DFT results

| Crystal | Space group | Case | Theory | Substitution energy E_sub [eV] |
|---|---|---|---|---|
| BeO | No. 136 | Ge replacing Be, sublattice concentration 1/16 | DFT-r2SCAN | 7.50 |